Simulation summary

| Crystal | Symmetry | Case | Method | Remark | Result |
|---|---|---|---|---|---|
| Pb2BaCl6 | Pnma, No. 62 | - | HSEsol | - | calculated minimum direct band gap 4.99 eV; volumetric mass density 5.31 g/cm3; energy relative to the most stable decomposition products 13 meV per atom |
| Ba3TiO5 | I4cm | - | DFT (r2SCAN) | - | calculated minimum direct band gap 3.27 eV |
| PbLiBr3 | Cmcm, No. 63 | - | hybrid DFT (HSE06) | - | calculated minimum direct band gap 4.24 eV |
| Nb2CuNaS4 | P2/m, No. 10 | - | hybrid DFT (HSE06) | - | calculated minimum direct band gap 1.28 eV |
| Pt2C2O2Cl3 | P1, No. 1 | nonmagnetic calculation | r²SCAN+D4 | - | calculated minimum direct band gap 1.38 eV |
| CdLuRbF6 | P-3, No. 147 | - | hybrid DFT (HSE06) | - | calculated minimum direct band gap 6.72 eV |
| GaBr | Cmcm, No. 63 | - | hybrid DFT (HSE06) | - | calculated minimum direct band gap 1.95 eV |
| BiErLi2Te4 | R-3m, No. 166 | - | hybrid DFT (HSE06) | 4f levels left out | calculated minimum direct band gap 1.78 eV |
| AlSc3O6 | Ia-3, No. 206 | - | r²SCANh | - | calculated minimum direct band gap 4.58 eV; volumetric mass density 3.89 g/cm3 |
| K3As11 | C2, No. 5 | - | hybrid DFT (HSE06) | - | calculated minimum direct band gap 2.25 eV |
| VLiN2 | Fdd2, No. 43 | - | r²SCAN+rVV10 | - | calculated minimum direct band gap 1.42 eV |
| BiSrRb | P4/nmm, No. 129 | - | hybrid DFT (HSE06) | - | calculated minimum direct band gap 1.24 eV; volumetric mass density 4.39 g/cm3 |
| TiLiF3 | Pm-3m, No. 221 | - | DFT (r2SCAN) | - | calculated minimum direct band gap 1.49 eV |
| NiBO3 | R-3, No. 148 | - | hybrid DFT (HSE06) | - | calculated minimum direct band gap 1.66 eV |
| RbLi2ScF6 | R3m | - | hybrid DFT (HSE06) | - | calculated minimum direct band gap 9.01 eV |
| La3ONSe2 | C2/m, No. 12 | - | r²SCANh | - | calculated minimum direct band gap 2.85 eV; volumetric mass density 5.93 g/cm3; energy relative to the most stable decomposition products 6 meV per atom |